Calculated properties

Calculations on In6AuCuNi4 (space group Immm, No. 71) with PBE yield an energy relative to the composition-weighted average of Ni2AuIn3 and Ni2CuIn3 in their Cmmm forms of 5.707 meV/atom.